DFT results

We ran r²SCAN on HSE06 geometries on Pt on Ga's site in wurtzite GaN in P63mc (charge 0, spin 3/2, about C3v symmetry, nucleus: Pt with 4 N at 2.09 to 2.10 Å, part of the defect and with the most spin) (remark: transition-metal guests' couplings missed their lab check; much of the isotropic part may be the PAW potential's error; the orbital term is left out, and may be large; in a test radical the isotropic part was over 25% off the all-electron value) and found that its isotropic ¹⁹⁵Pt hyperfine coupling constant A_iso is -728 MHz.